Compound & Space group & System & Functional & Remark & Principal ⁴⁷Ti hyperfine value (smallest in size) [MHz] & Principal ⁴⁷Ti hyperfine value (middle in size) [MHz] & Principal ⁴⁷Ti hyperfine value (largest in size) [MHz] & Core-polarization part of the isotropic ⁴⁷Ti hyperfine coupling [MHz] \\
\hline
rutile TiO2 & P42/mnm & vanadium (V, which isn't a vacancy) on Ti's site, charge -1, spin 1, about D2h symmetry, nucleus: Ti with 6 O at 1.92 to 2.02 Å, 3.54 Å from the atom with the most spin, mean of 4 alike & hybrid DFT (HSE06) & hardly checked against measurements for such a metal & -0.43 & -0.60 & -1.08 & 0.37 \\